Calculations on the (012) facet of SnCdAsP (I212121, orthorhombic) with r²SCAN+rVV10 yield a surface energy of 0.77 J/m2.